First-principles data

- GeO2 (germanium oxide) (I-4): WC (remark: doubtful: it includes the strain energy of another functional's geometry) E_form -1.54 eV atom⁻¹; vs expt.: GeO2 (phase not stated): formation enthalpy = -538 kJ/mol (298 K)
- BaSr2CaTe4 (P2/m): rSCAN (remark: doubtful: it includes the strain energy of another functional's geometry) E_form -1.98 eV atom⁻¹
- LuZn (Pm-3m), keeping the ZrZn lattice: DFT (PBEsol) λ_e-ph 0.601, electron mean free path (EMFP) at room temperature 2.627 nm
- Pd2Tl3 (P-3m1): PET-OMat-S (machine-learned potential) E_form -0.14 eV atom⁻¹
- MgCd2Zn3S6 (Pmm2): DFT (LDA) calculated direct gap E_g,dir 1.715 eV
- Ba3MoO6 (R-3): DFT (r2SCAN) E_form -2.75 eV atom⁻¹
- CaZn2SiAs (I4mm): DFT (r2SCAN) N(E) within ~0.2 eV of E_F 0.307 states/eV per atom, free-carrier plasma energy averaged over all directions 4.939 eV, ω_p (basal plane) 3.321 eV, intraband plasma frequency ω_p (E ∥ c) 7.149 eV, bulk resistivity × MFP, directional mean 16.38 10⁻¹⁶ Ω m², ρλ figure of merit for basal-plane transport 33.64 10⁻¹⁶ Ω m²
- Sc3Al2N5 (Immm): DFT (PBEsol) length of lattice vector a 3.033 Å, b-axis length 4.383 Å, lattice constant c 15.14 Å, ρ_calc 4.270 g/cm3, nearest-neighbor distance averaged over all atoms 2.105 Å
- NaAlPb2O6 (R3): GW (G0W0@HSE06) calculated band gap 2.17 eV
- WMo2Ta (P4/mmm): DFT (r2SCAN) N(E) within ~0.2 eV of E_F 0.432 states/eV per atom, average v_F 7.505 10⁵ m/s, VRH shear modulus G 120.7 GPa, VRH Young's modulus 314.9 GPa, elastic constant C11 475.6 GPa, elastic constant C12 167.5 GPa
- RbNa2BN2 (I4/mmm): PET-MAD-S 1.6 (machine-learned potential) elastic constant C44 10.59 GPa, Poisson's ratio ν_H in the Hill approximation 0.315, polycrystalline longitudinal sound velocity 4.822 km/s, transverse elastic wave velocity in the polycrystal 2.504 km/s, elastic-constant Debye temperature T_D 333.9 K
- Ba2AuAs (Fm-3m): DFT (PBEsol) average volume per atom 30.1 Å³ per atom